Computed values

formula & symmetry & method & remark & alloy formation energy referenced to the P63/mmc phases of scandium and magnesium [meV per atom] \\
\hline
MgSc3 & Imm2 & DFT-LDA & doubtful: it includes the strain energy of another functional's geometry & 17.83 \\